r2SCAN gives La2YNi (Cmcm, No. 63) a resistivity × MFP, worst axis of 46.3 ×10⁻¹⁶ Ω m² and a spin polarisation of the current of -1 %.
r2SCAN predicts that ZrMn2C2 (P-3m1, No. 164) has a resistivity × MFP, worst axis of 35.4 ×10⁻¹⁶ Ω m².
r2SCAN predicts that Ca3Sn (P63/m, No. 176) has a resistivity × MFP, worst axis of 49.5 ×10⁻¹⁶ Ω m².
r2SCAN predicts that SrCaPt2Zn2 (P-3m1, No. 164) has a resistivity × MFP, worst axis of 32.2 ×10⁻¹⁶ Ω m².
r2SCAN gives Sc5Co6Al (Cmmm, No. 65) a resistivity × MFP, worst axis of 37.7 ×10⁻¹⁶ Ω m².
r2SCAN gives Ti4TaMo (C2/m, No. 12) a resistivity × MFP, worst axis of 15.2 ×10⁻¹⁶ Ω m².
r2SCAN gives Ba6Mg2In (Fmmm, No. 69) a resistivity × MFP, worst axis of 48.5 ×10⁻¹⁶ Ω m² and a spin polarisation of the current of 5 %.
r2SCAN predicts that CrB-type YGe (Cmcm, No. 63) has a resistivity × MFP, worst axis of 69.8 ×10⁻¹⁶ Ω m².
r2SCAN gives Mg2Pt2In (C2/c, No. 15) a resistivity × MFP, worst axis of 26.9 ×10⁻¹⁶ Ω m².
r2SCAN gives Ba5LaIn6 (Immm, No. 71) a resistivity × MFP, worst axis of 47.8 ×10⁻¹⁶ Ω m².
r2SCAN gives Ru3CuGa4 (Pmmm) a resistivity × MFP, worst axis of 27.7 ×10⁻¹⁶ Ω m².
r2SCAN gives Au2Zn (I4/mmm) a resistivity × MFP, worst axis of 9.60 ×10⁻¹⁶ Ω m².
r2SCAN predicts that Ba2LaIn3 (Cmmm, No. 65) has a resistivity × MFP, worst axis of 76.2 ×10⁻¹⁶ Ω m².
r2SCAN gives Cs2Au2Tl (C2/c, No. 15) a resistivity × MFP, worst axis of 86.4 ×10⁻¹⁶ Ω m².
r2SCAN predicts that YNiSiC (P4/nmm) has a resistivity × MFP, worst axis of 19.4 ×10⁻¹⁶ Ω m².
r2SCAN gives Mn5Ge3 (C2/c, No. 15) a resistivity × MFP, worst axis of 20.4 ×10⁻¹⁶ Ω m² and a spin polarisation of the current of 63 %.
r2SCAN predicts that CaPd4Ga2Al (R-3m) has a resistivity × MFP, worst axis of 15.3 ×10⁻¹⁶ Ω m².
r2SCAN predicts that La2MgIr3Si4 (P-4m2, No. 115) has a resistivity × MFP, worst axis of 43.9 ×10⁻¹⁶ Ω m².
r²SCAN+U gives NiIrO4 (I41md) a resistivity × MFP, worst axis of 42.0 ×10⁻¹⁶ Ω m² and a spin polarisation of the current of 16 %.
r2SCAN predicts that GeNb3O6 (P63/mcm, No. 193) has a resistivity × MFP, worst axis of 825 ×10⁻¹⁶ Ω m².
r2SCAN predicts that CaCd2In (Cmcm) has a resistivity × MFP, worst axis of 28.5 ×10⁻¹⁶ Ω m².
r2SCAN predicts that Gd2FeCo2 (Immm, No. 71) has a resistivity × MFP, worst axis of 24.1 ×10⁻¹⁶ Ω m² and a spin polarisation of the current of -25 %.
r2SCAN predicts that Ca3Pt3Si (C2/m, No. 12) has a resistivity × MFP, worst axis of 43.8 ×10⁻¹⁶ Ω m².
r2SCAN predicts that Sc3Zn (P63/mmc, No. 194) has a resistivity × MFP, worst axis of 39.2 ×10⁻¹⁶ Ω m².